Computed values

Within r2SCAN-D4//ωB97X-D3(BJ), the gas-phase hydride-for-chloride exchange Cp2WH2 + TiCl₄ → Cp2WHCl + TiHCl₃ (remark: not checked against measurements) is found to have an enthalpy of reaction at 298 K of 119.7 kJ mol⁻¹.

Within PW6B95-D3(BJ)//ωB97X-D3(BJ), gas-phase HF activation by RhH(CO)₃ through oxidative addition to yield RhH₂F(CO)₃ (remark: the same calculation in ωB97M-V missed its lab check on transition metals' reaction enthalpies) is found to have an enthalpy of reaction at 298 K of 63.0 kJ mol⁻¹.

the gas-phase protolysis Pt(MeCp)(CH3)I2 + HI → Pt(MeCp)I3 + CH4 was studied in ωB97M-V//ωB97X-D3(BJ) (remark: this method missed its lab check on transition metals' reaction enthalpies), where its enthalpy of reaction at 298 K equals -81.4 kJ mol⁻¹, its reaction Gibbs energy ΔrG at 100 °C and 1 bar equals -76.7 kJ mol⁻¹, its reaction Gibbs energy ΔrG at 200 °C and 1 bar equals -74.7 kJ mol⁻¹, its reaction Gibbs energy ΔrG at 300 °C and 1 bar equals -72.6 kJ mol⁻¹ and its reaction Gibbs energy ΔrG at 400 °C and 1 bar equals -70.2 kJ mol⁻¹.

Within r2SCAN-D4//ωB97X-D3(BJ), the gas-phase ligand exchange PtH(CH3)2Cp + SiH4 → PtH2(CH3)Cp + SiH3CH3 (remark: not checked against measurements) is found to have an enthalpy of reaction at 298 K of -61.2 kJ mol⁻¹.

the gas-phase reaction Sn(NH₂)₃Cl + NH₃ → Sn(NH₂)₄ + HCl was studied in PBE0-D3(BJ)//ωB97X-D3(BJ), where its enthalpy of reaction at 298 K equals 97.4 kJ mol⁻¹.

the gas-phase reaction Co(CH₂CHCH₂)(CO)₃ + H₂O₂ → Co(OOH)(CO)₃ + CH₃CHCH₂ was studied in ωB97M-V//ωB97X-D3(BJ) (remark: this method missed its lab check on transition metals' reaction enthalpies), where its enthalpy of reaction at 298 K equals 7.7 kJ mol⁻¹, its reaction Gibbs energy ΔrG at 100 °C and 1 bar equals -15.8 kJ mol⁻¹, its reaction Gibbs energy ΔrG at 200 °C and 1 bar equals -21.8 kJ mol⁻¹, its reaction Gibbs energy ΔrG at 300 °C and 1 bar equals -27.9 kJ mol⁻¹ and its reaction Gibbs energy ΔrG at 400 °C and 1 bar equals -33.9 kJ mol⁻¹.

the gas-phase oxidative addition MoHCp(CO)2 + SiH2Cl2 → MoH2(SiHCl2)Cp(CO)2 was studied in r2SCAN-D4//ωB97X-D3(BJ) (remark: the same calculation in ωB97M-V missed its lab check on transition metals' reaction enthalpies; the bond is only partly broken in the product), where its enthalpy of reaction at 298 K equals -166.6 kJ mol⁻¹.

Within CCSD(T)//ωB97X-D3(BJ), gas-phase protolytic ligand exchange between HfI₄ and HN(CH₃)₂ forming Hf(N(CH₃)₂)I3 and HI (remark: the same calculation in ωB97M-V missed its lab check on transition metals' reaction enthalpies) is found to have an enthalpy of reaction at 298 K of 38.4 kJ mol⁻¹.

Within PBE0-D3(BJ)//ωB97X-D3(BJ), the gas-phase protolysis Hf(NH2)I3 + NH3 → Hf(NH2)2I2 + HI (remark: the same calculation in ωB97M-V missed its lab check on transition metals' reaction enthalpies) is found to have an enthalpy of reaction at 298 K of 70.6 kJ mol⁻¹.

Within PW6B95-D3(BJ)//ωB97X-D3(BJ), vapor-phase SiHCl insertion into a bond of SiH(CH₃)₃ producing CH₃SiH(CH₃)SiHClCH₃ is found to have an enthalpy of reaction at 298 K of -192.4 kJ mol⁻¹.

the gas-phase protolysis Rh(CH2CHCHCH2)Cp + CH₃CH₂OH → Rh(CH₂CHCHCH₂)(CH₃CH₂O) + CpH was studied in PBE0-D3(BJ)//ωB97X-D3(BJ) (remark: the same calculation in ωB97M-V missed its lab check on transition metals' reaction enthalpies), where its enthalpy of reaction at 298 K equals 172.4 kJ mol⁻¹.

the gas-phase ligand exchange TiH(CH3)Cp2 + SiH4 → TiH2Cp2 + SiH3CH3 was studied in r2SCAN-D4//ωB97X-D3(BJ) (remark: not checked against measurements), where its enthalpy of reaction at 298 K equals -22.5 kJ mol⁻¹.

Within PW6B95-D3(BJ)//ωB97X-D3(BJ), the gas-phase protolysis AlH(C2H5)2 + H2 → AlH2(C2H5) + C2H6 is found to have an enthalpy of reaction at 298 K of -23.5 kJ mol⁻¹.

the gas-phase ligand exchange MoOCl4 + Ga(CH3)3 → MoO(CH3)Cl3 + Ga(CH3)2Cl was studied in PW6B95-D3(BJ)//ωB97X-D3(BJ) (remark: not checked against measurements), where its enthalpy of reaction at 298 K equals -62.5 kJ mol⁻¹.

Within ωB97M-V//ωB97X-D3(BJ), the gas-phase reaction SnHCl₃ + H₂ → SnH₂Cl₂ + HCl is found to have an enthalpy of reaction at 298 K of 64.6 kJ mol⁻¹, a reaction Gibbs energy ΔrG at 100 °C and 1 bar of 54.5 kJ mol⁻¹, a reaction Gibbs energy ΔrG at 200 °C and 1 bar of 51.9 kJ mol⁻¹, a reaction Gibbs energy ΔrG at 300 °C and 1 bar of 49.4 kJ mol⁻¹ and a reaction Gibbs energy ΔrG at 400 °C and 1 bar of 47.1 kJ mol⁻¹.

the bimolecular gas-phase abstraction step Br + Sn(CH₃)₄ → Sn(CH₂)(CH₃)₃ + HBr was studied in CCSD(T)//ωB97X-D3(BJ), where its enthalpy of reaction at 298 K equals 62.2 kJ mol⁻¹.